First-principles data

bismuth scandium oxide in R3c | r2SCAN | Bi 6s electron count per atom (filled states) 1.7 | occupied Bi 6s band center relative to the valence band maximum -8.04 eV | Bi 6p electron count per atom (filled states) 1.3 | occupied Bi 6p band center relative to the valence band maximum -3.37 eV | Sc 3d electron count per atom (filled states) 1.2 | occupied Sc 3d band center relative to the valence band maximum -2.69 eV
Ag2AlSbTe4 in I-4 | HSE06 | calculated E_g 1.10 eV
Nb4C2AsS in P-6m2 | r2SCAN | abs. cross section per particle volume (small sphere in water, 400–700 nm) 17 μm²/μm³ | abs. cross section per particle volume (small sphere in water, 700–1350 nm) 4.6 μm²/μm³
Pb2HfO6 in P4_2/mnm | r2SCAN | electron effective mass in the ab plane 0.25 m₀ | conduction-band effective mass along c 0.24 m₀
CuAu3Zn2 in Cmmm | r2SCAN | real relative permittivity (n² − k²) at 633 nm -15 | dielectric loss factor ε″ at 633 nm wavelength 3.3
C7H3Li2NO4 in C2/c | HSE06 | calculated E_g 4.75 eV
Rb6BaI8 in Fm-3m | r2SCAN+rVV10 | formation energy per atom -1.76 eV per atom
Li3Pt2P in I41/amd | r2SCAN | V_zz(P) 2.06 ×10²¹ V/m² | P-site field-gradient asymmetry parameter 0.00
ZrVAs in I4/mmm | r2SCAN | logarithmic derivative of the magnetic moment with respect to volume 4.14 | K 145 GPa
half-Heusler YAuSn | r2SCAN | formation energy per atom -0.96 eV per atom
dinitrogen oxide in Pnma | r2SCAN with spin–orbit coupling | SOC-induced valence-band spin splitting 0.00 meV | valence-band spin-splitting coefficient α 0.00 eV Å | spin-splitting energy ΔE (CB) 0.00 meV | coefficient α of the linear-in-k spin splitting in the conduction band 0.00 eV Å
Sr2NiGe2 in C2/m | r2SCAN | interband ε_2 at 0.5 eV 33 | interband ε_2 at 0.75 eV 16 | interband ε_2 at 1 eV 14 | interband ε_2 at 1.25 eV 13 | interband ε_2 at 1.5 eV 11 | interband ε_2 at 2 eV 12